PdTe2 (Pnma), neutral Pd vacancy, 24-atom cell, Te-rich by GGA-PBEsol => formation energy 0.48 eV
C49 titanium disilicide, neutral Si vacancy (V_Si) (8-fold site), 30-atom cell, Ti-rich by revTPSS (remark: doubtful: it includes the strain energy of another functional's geometry) => formation energy 0.70 eV
La2Pd3AuAs4 (P-4m2), neutral La vacancy, 30-atom cell, from the pure elements by r²SCAN => formation energy 4.60 eV
HgCd7S6Te2 (P3m1), neutral S vacancy (V_S) (site 2 of 6), 48-atom cell, from the pure elements by HSE (remark: doubtful: it includes the strain energy of another functional's geometry) => formation energy 2.86 eV
BiPtHf6 (Pm-3), neutral Bi on the Hf site (Bi_Hf), 32-atom cell, from the pure elements by r²SCAN => formation energy 0.97 eV
Cd5Hg3Te8 (P-4), neutral Cd vacancy (site 2 of 4), 32-atom cell, from the pure elements by HSE (remark: doubtful: it includes the strain energy of another functional's geometry) => formation energy 3.27 eV
Y5LaAs6 (C2/m), neutral interstitial As (As_i), 36-atom cell, from the pure elements by r2SCAN+SOC (remark: doubtful: it includes the strain energy of another functional's geometry) => formation energy 3.18 eV
chromium dinitride (P6_3/mmc), neutral O interstitial (O_i), 54-atom cell, N-rich by GGA-PBEsol => formation energy 5.33 eV
Sn3GaRh4La2 (P-4m2), neutral Sn vacancy (V_Sn) (5-fold site), 30-atom cell, from the pure elements by r2SCAN+SOC (remark: doubtful: it includes the strain energy of another functional's geometry) => formation energy 2.73 eV
L21 GaMnCo2, neutral Mn vacancy (V_Mn), 32-atom cell, from the pure elements by SevenNet-l3i5 (machine-learned potential) => formation energy 2.16 eV
ZnPdLa2O6 (R-3), neutral Pd on the La site (Pd_La), 30-atom cell, from the pure elements by GGA-PBEsol => formation energy 9.76 eV
TaWSSe3 (P3m1), neutral Ta vacancy (next to 6 Se), 36-atom cell, from the pure elements by r2SCAN+rVV10 => formation energy 4.48 eV